Simulation summary

1. CrPt12Zn3 (space group P4/mmm), -1% isotropic strain within the (001) plane: r²SCAN lattice constant a 3.856 Å, lattice constant c 15.76 Å, density 18.35 g/cm³, mean distance to the nearest neighbour 2.727 Å, shortest distance from Zn to its first shell of neighbours 2.727 Å, longest distance from Zn to its first shell of neighbours 2.788 Å
2. C51H33Cl3O4S4 (space group P1): LDA hole mass (harmonic mean over directions) 4.327 m_e